When orthorhombic Au3Yb (012) (Pmmn) is calculated with r2SCAN+rVV10, the E_surf is 1.27 J m-2. We ran r2SCAN+D4 on Hf4Bi3Te (Pmmn) and found that its ρ is 11.56 g/cm^3, its formation energy ΔEcp relative to the most competing phases is -10 meV/atom and its DOS(EF) is 0.41 per eV per atom. We ran r2SCAN meta-GGA on tetragonal CoGa4Ge2Lu2 (116) (I4/mmm) (NSP calculation) and found that its E_surf is 1.23 J m-2. When orthorhombic MnNb36Si23 (Pmm2) is calculated with GGA-PBEsol, the G-modulus is 121 GPa and the tensile modulus is 303 GPa. We ran r2SCAN+rVV10 on rhombohedral La2RhSi (R3m) and found that its G-modulus is 11 GPa and its tensile modulus is 30 GPa. When the Na(i) defect in monoclinic AgInSe3Zn (Cm) is calculated with the study of a defect (r2SCAN+rVV10, against HSE06's band edges), the E_form (mid-gap Fermi level, growth conditions favoring the defect) is 1.08 eV and the interstitial formation energy at mid-gap (elemental reference) is -0.98 eV. We ran r2SCAN meta-GGA on orthorhombic O5Pd2Sr3 (Immm) and found that its magnetic moment per atom is 0.00 μB per atom. We ran r2SCAN+rVV10 on hexagonal Ga3Zr5 (P63/mcm) and found that its equilibrium crystal shape (ECS) elongation is 1, its Wulff shape flatness is 1.12, its percentage of total facet area from the dominant form in the equilibrium morphology is 34 %, its weighted surface energy γ̄ (Wulff shape) is 2.018 J m-2, its nanoparticle formation energy (size 5 nm) is -0.278 eV per atom and its Wadell sphericity of the Wulff polyhedron is 0.98. We ran r2SCAN+rVV10 on hexagonal GeNSc2 (P63/mmc) and found that its ρ is 4.81 g/cm^3, its formation energy ΔEcp relative to the most competing phases is 101 meV/atom, its cohesion energy is 5.81 eV per atom and its DOS(EF) is 0.26 per eV per atom. We ran r2SCAN meta-GGA on orthorhombic AsBa2Pd8 (Amm2) and found that its ρ is 9.10 g/cm^3, its formation energy ΔEcp relative to the most competing phases is -8 meV/atom, its cohesion energy is 4.17 eV per atom and its DOS(EF) is 0.46 per eV per atom. When Cu3Au-type Cu3Pd (111) is calculated with RPA, on RPBE's structures, the RPA adsorption energy of H is -0.29 eV, the CO adsorption energy E_ads calculated within the random-phase approximation (RPA) is -0.92 eV and the adsorption energy difference (H minus CO) in the random phase approximation is 0.62 eV. When tetragonal PdTiZr (P4/nmm) is calculated with r2SCAN+rVV10, the incompressibility is 142 GPa. When monoclinic Ca2MgO8P2 (P21/c) is calculated with r2SCAN meta-GGA, the heat of formation is -3.04 eV per atom. When orthorhombic Ca2In (Pnma) is calculated with RPBE, the relative adsorption energy Ead(H) − Ead(OH) at the RPBE level is 1.63 eV. We ran r2SCAN+rVV10 on monoclinic NaO4PZn (P21/c) and found that its ρ is 3.25 g/cm^3, its formation energy ΔEcp relative to the most competing phases is 8 meV/atom and its cohesion energy is 4.83 eV per atom. When tetragonal Ru5Si4Zn (001) (P4/mmm) is calculated with RPBE, the nitrogen adsorption energy calculated with the RPBE functional is -0.23 eV.